Calculated properties

Compound, Symmetry, Case, Method, ΔE_sub [eV]
Ir₄Zr₃, #148, "Au on the Ir site (14-fold site), sublattice concentration 1/16", DFT-r2SCAN, 0.04
ZnIn2, Fm-3m, "Cd substituting for In, 1 in 16", DFT-PBEsol, 0.00